r²SCAN gives F1 H3 N4 Zn8 (space group C222, orthorhombic) an electron effective mass m* of 0.28 m_e.